V(110)/Al4CO4(010) junction, lattice match 2 by r²SCAN+rVV10 (remark: this method failed a lab check: work of separation) => work of separation W_sep 2.23 J/m²
B13C2(01-12)/Sr2B2O5(100) junction by r²SCAN+rVV10 (remark: this method failed a lab check: work of separation) => work of separation W_sep 1.81 J/m²